First-principles data

When 1,3-diisopropylimidazol-2-ylidene adsorbed on a-SiO2 slab with 4.1 surface OH per nm² (surface cell area 1.45 nm²) is calculated with HSE06-D3(BJ)//r2SCAN+rVV10 (remark: not checked against measurements; one patch of a glass that a learned potential made; the slab has a lower form), the molecular adsorption energy (negative if bound) is -1.73 eV. When (dimethylamino)trimethylsilane adsorbed on Si0.5Ge0.5(100), with OH on each dimer's Si and H on its Ge, on alternate sides of the row (surface cell area 1.22 nm²) is calculated with rev-vdW-DF2//r2SCAN+rVV10 (remark: not checked against measurements; one random arrangement of the alloy), the molecular adsorption energy (negative if bound) is -0.83 eV. When dicarbonyl(cyclopentadienyl)cobalt adsorbed on a full inhibitor layer of bis(dimethylamino)dimethylsilane (bound by SiMe2(NMe2)2 → SiC6H17N2* + ½ H2; 1.9 per nm²) on clean (0001) surface of ruthenium (surface cell area 1.57 nm²) is calculated with optB88-vdW//r2SCAN+rVV10 (remark: not checked against measurements; it binds more strongly between the inhibitors), the molecular adsorption energy (negative if bound) is -0.66 eV. We ran r2SCAN+rVV10 on HfCl4 adsorbed on a full inhibitor layer of trimethoxy(propyl)silane (bound by Si(nPr)(OMe)3 + H* → SiC5H13O2* + CH4O; 2.0 per nm²) on a-TiO2 slab with 4.1 surface OH per nm² (surface cell area 1.46 nm²) (remark: not checked against measurements; it binds more strongly between the inhibitors; one patch of a glass that a learned potential made) and found that its molecular adsorption energy (negative if bound) is -1.51 eV. When RuO4 adsorbed on a-HfO2 slab with 6.7 surface OH per nm² (surface cell area 1.19 nm²) is calculated with optB88-vdW//r2SCAN+rVV10 (remark: not checked against measurements; a structure isn't fully relaxed; one patch of a glass that a learned potential made), the molecular adsorption energy (negative if bound) is -0.85 eV. When H2 adsorbed on Si(100)-(2×1), with one H on each dimer atom, carrying the product of Si-H* + MoCl5 → Si-MoCl4* + HCl (surface cell area 1.18 nm²) is calculated with optB88-vdW//r2SCAN+rVV10 (remark: not checked against measurements), the molecular adsorption energy (negative if bound) is -0.05 eV. We ran optB88-vdW//r2SCAN+rVV10 on MoF6 adsorbed on a full inhibitor layer of aniline (bound by aniline → C6H6N* + ½ H2; 2.0 per nm²) on clean (110) surface of tungsten (surface cell area 1.48 nm²) (remark: not checked against measurements) and found that its molecular adsorption energy (negative if bound) is -3.85 eV. When (1-ethyl-1,4-cyclohexadiene)(ethylbenzene)ruthenium adsorbed on bare Pt(111) (1.07 nm² cell) is calculated with rev-vdW-DF2//r2SCAN+rVV10 (remark: this method missed its lab check on desorption; crowded by its periodic images; its electronic state is in doubt; the adsorbed molecule has a nearly broken bond), the molecular adsorption energy (negative if bound) is -2.87 eV. We ran optB88-vdW//r2SCAN+rVV10 on Mo(CO)6 adsorbed on a full inhibitor layer of pivalic acid (bound by tBuCOOH + OH* → C5H9O2* + H2O; 3.6 per nm²) on amorphous Al2O3 with 7.2 OH per nm² (1.11 nm² cell) (remark: not checked against measurements; one patch of a glass that a learned potential made; the slab has a lower form) and found that its molecular adsorption energy (negative if bound) is -0.50 eV. We ran r2SCAN+rVV10 on MoCl5 adsorbed on native oxide of molybdenum, modeled as amorphous MoO3 with 4.1 OH per nm² (surface cell area 1.46 nm²) (remark: not checked against measurements; one patch of a glass that a learned potential made) and found that its molecular adsorption energy (negative if bound) is -1.14 eV. When MoCl5 adsorbed on a full inhibitor layer of trimethoxy(propyl)silane (bound by Si(nPr)(OMe)3 → SiC5H13O2* + CH2O* + ½ H2; 2.0 per nm²), less one molecule per cell, on bare Mo(110) (1.54 nm² cell) is calculated with rev-vdW-DF2//r2SCAN+rVV10 (remark: not checked against measurements; its electronic state is in doubt), the molecular adsorption energy (negative if bound) is -6.74 eV. When MoO2Cl2 adsorbed on a full inhibitor layer of (dimethylamino)trimethylsilane (bound by SiMe3(NMe2) + H* → SiC3H9* + C2H7N; 3.0 per nm²), less one molecule per cell, on hydroxylated monoclinic ZrO2(-111), with 4.5 bridging OH per nm² (1.33 nm² cell) is calculated with rev-vdW-DF2//r2SCAN+rVV10 (remark: not checked against measurements; includes a rearrangement of the surface), the molecular adsorption energy (negative if bound) is -1.67 eV. When RuO4 adsorbed on a full inhibitor layer of methanethiol (bound by MeSH → CH3S* + ½ H2; 6.1 per nm²), less one molecule per cell, on clean (111) surface of copper (surface cell area 1.48 nm²) is calculated with optB88-vdW//r2SCAN+rVV10 (remark: not checked against measurements; the inhibitors move aside, over an unknown barrier), the molecular adsorption energy (negative if bound) is -2.39 eV. We ran optB88-vdW//r2SCAN+rVV10 on (cyclopentadienyl)tris(dimethylamido)hafnium adsorbed on a full inhibitor layer of benzotriazole (bound by benzotriazole + NH2* → C6H4N3* + NH3; 3.4 per nm²) on amorphous Si3N4 with 4.3 NH2 and 4.3 NH per nm² (1.16 nm² cell) (remark: not checked against measurements; one patch of a glass that a learned potential made; the slab has a lower form) and found that its molecular adsorption energy (negative if bound) is -1.01 eV. We ran r2SCAN+rVV10 on pyridine adsorbed on TiN(111), with a full layer of O in the places of the next N, and H on one O in three (0.93 nm² cell) (remark: not checked against measurements) and found that its molecular adsorption energy (negative if bound) is -0.82 eV. We ran optB88-vdW//r2SCAN+rVV10 on H2O adsorbed on a full inhibitor layer of trimethoxy(propyl)silane (bound by Si(nPr)(OMe)3 + H* → SiC5H13O2* + CH4O; 1.6 per nm²) on a-Ta2O5 slab with 4.7 surface OH per nm² (surface cell area 1.27 nm²) (remark: r2SCAN+rVV10 missed its lab check on layers' densities and losses; one patch of a glass that a learned potential made; the slab has a lower form) and found that its molecular adsorption energy (negative if bound) is -0.54 eV.